Simulation summary

1. reaction NH* + O* → OH* + N* on tetragonal MoSi2(110): non-spin-polarized r²SCAN+rVV10//rev-vdW-DF2 (remark: the same calculation in rev-vdW-DF2 missed its lab check; these minima needn't be the lowest) forward barrier from the local minimum just before the transition state 0.968 eV, reverse barrier from the local minimum just after the transition state 0.790 eV